Simulation summary

When Hf3Sb on amorphous HfO2 is calculated with r²SCAN (remark: a learned potential made the glass; this method failed a lab check: effective work function on HfO₂), the effective work function is 3.412 eV.